DFT results

Q: What does transition-state theory on HSE06-D3(BJ)//r2SCAN+rVV10 give for the etch step (*Si)(*SiH)2SiCl + HCl(g) → (*Si)(*SiH)SiCl2 + *SiH2 (HCl breaking the Si-Si chain bond) on Si(110) surface with each topmost Si atom bonded to one H atom (1.25 nm² surface cell) (remark: r2SCAN+rVV10 missed its lab check on barriers)?
A: The log₁₀[r(1 Torr, 25 °C)/s⁻¹] for reaction from the gas phase (r per free site) is -29.6, the log₁₀[r(1 Torr, 250 °C)/s⁻¹] for reaction from the gas phase (r per free site) is -15.6, the log₁₀[r(1 Torr, 600 °C)/s⁻¹] for reaction from the gas phase (r per free site) is -8.0, the log10 of the rate constant in s⁻¹ for passage from the adsorbed state through the TS at 25 °C is -23.8 and the log10 of the rate constant in s⁻¹ for passage from the adsorbed state through the TS at 250 °C is -8.5.